DFT results

* NbTa4(001) (I4/m, tetragonal), 8.2 Å film: r2SCAN+SOC work function 3.68 eV
* Cu2Hf(110) (I4/mmm, tetragonal), 9.2 Å film: PET-OMat-S (machine-learned potential) specific surface energy 1.50 J/m^2